Computed values

DFT-PBEsol gives SnGe₃Si₆ (Imm2) (remark: without LO-TO splitting) a maximum zone-center phonon frequency (no LO-TO splitting) of 472 cm⁻¹.
MACE-MPA-0 (machine-learned potential) predicts that Ir2CoAl3 (P4/mmm) (remark: without LO-TO splitting) has a maximum zone-center phonon frequency (no LO-TO splitting) of 371 cm⁻¹.
PET-OMat-S+D3(BJ) (machine-learned potential) gives C3H20N4O10 (Fmm2) (remark: without LO-TO splitting) a maximum zone-center phonon frequency (no LO-TO splitting) of 3421 cm⁻¹.
rVV10 predicts that C₁₀H₁₈Br₂N₄S₂Sn (P-1) (pressurized to 6 GPa) (remark: doubtful: the cell's symmetry or starting geometry may have kept it from a lower structure; without LO-TO splitting) has a maximum zone-center phonon frequency (no LO-TO splitting) of 3310 cm⁻¹.
MACE-MPA-0 (machine-learned potential) gives KBa₂O₆Br (R-3) (remark: doubtful; without LO-TO splitting) a maximum zone-center phonon frequency (no LO-TO splitting) of 630 cm⁻¹.
DFT-PBEsol predicts that Pd₂NiIn₄ (R-3m) (remark: without LO-TO splitting) has a maximum zone-center phonon frequency (no LO-TO splitting) of 208 cm⁻¹.
DFT-PBEsol gives Co₅Al₄Ge (P4/mmm) (remark: without LO-TO splitting) a maximum zone-center phonon frequency (no LO-TO splitting) of 405 cm⁻¹.
PET-OMAD-S (machine-learned potential) predicts that AgAlHfSe₄ (I-4) (remark: without LO-TO splitting) has a maximum zone-center phonon frequency (no LO-TO splitting) of 345 cm⁻¹.
MACE-MPA-0 (machine-learned potential) predicts that RuRhCo₆ (Pmm2) (remark: without LO-TO splitting) has a maximum zone-center phonon frequency (no LO-TO splitting) of 268 cm⁻¹.
DFT-HSE06 predicts that TaMo₂ (Fd-3m) (remark: without LO-TO splitting) has a maximum zone-center phonon frequency (no LO-TO splitting) of 372 cm⁻¹.
DFT-HSE06 gives Ti₂VAu (P4₂/mmc) (remark: without LO-TO splitting) a maximum zone-center phonon frequency (no LO-TO splitting) of 372 cm⁻¹.
DFT-PBEsol gives Cd₃Zn₃SSe₅ (P3m1) (remark: without LO-TO splitting) a maximum zone-center phonon frequency (no LO-TO splitting) of 290 cm⁻¹.
SevenNet-l3i5 (machine-learned potential) predicts that GeRhF₆ (R-3) (remark: without LO-TO splitting) has a maximum zone-center phonon frequency (no LO-TO splitting) of 534 cm⁻¹.
DFT-r2SCAN gives HfRhIn₅ (P4/mmm) (remark: without LO-TO splitting) a maximum zone-center phonon frequency (no LO-TO splitting) of 197 cm⁻¹.
PET-MAD-S 1.6 (machine-learned potential) predicts that AgBi₂F₈ (C2/m) (remark: without LO-TO splitting) has a maximum zone-center phonon frequency (no LO-TO splitting) of 389 cm⁻¹.
DFT-HSE06 gives Ni₇Ge (P-6m2) (remark: doubtful: the run may have ended in a false, metastable or unconverged electronic or spin state; without LO-TO splitting) a maximum zone-center phonon frequency (no LO-TO splitting) of 316 cm⁻¹.
Stillinger-Weber (force field) predicts that Cd₆ZnS₃Te₄ (R3m) (remark: without LO-TO splitting) has a maximum zone-center phonon frequency (no LO-TO splitting) of 353 cm⁻¹.
PET-MAD-S 1.6 (machine-learned potential) gives Y5Sn3N8 (R-3m) (remark: without LO-TO splitting) a maximum zone-center phonon frequency (no LO-TO splitting) of 568 cm⁻¹.
SevenNet-l3i5 (machine-learned potential) predicts that HgGaSbTe (R3m) (remark: without LO-TO splitting) has a maximum zone-center phonon frequency (no LO-TO splitting) of 161 cm⁻¹.
PET-OMAD-S (machine-learned potential) predicts that HfPd₄Ga₃ (R-3m) (remark: without LO-TO splitting) has a maximum zone-center phonon frequency (no LO-TO splitting) of 224 cm⁻¹.
MACE-MPA-0 (machine-learned potential) predicts that Zr5Ge (P-62m) (remark: without LO-TO splitting) has a maximum zone-center phonon frequency (no LO-TO splitting) of 188 cm⁻¹.
MEAM (force field) gives Mn₅NiCo₆ (Cmmm) (remark: without LO-TO splitting) a maximum zone-center phonon frequency (no LO-TO splitting) of 276 cm⁻¹.
DFT (LDA) gives HgAt₂ (I-42d) (remark: without LO-TO splitting) a maximum zone-center phonon frequency (no LO-TO splitting) of 112 cm⁻¹.
MACE-MPA-0 (machine-learned potential) predicts that CdHgSSe (P3m1) (-1.6% biaxial strain in the (0001) plane) (remark: without LO-TO splitting) has a maximum zone-center phonon frequency (no LO-TO splitting) of 230 cm⁻¹.